{"formula": "As6In7P", "sg": "R3", "case": "Pb_In (site 1 of 3), 1 in every 14 substituted", "xc": "HSEsol", "calculated ε(lowest unoccupied) − ε(highest occupied) [eV]": 0.000}
{"formula": "AlGa2NP2 (100) surface", "sg": "Imm2", "case": "5.5 Å thin film", "xc": "revPBE", "calculated smallest valence-to-conduction band gap at the same k-point [eV]": 0.467}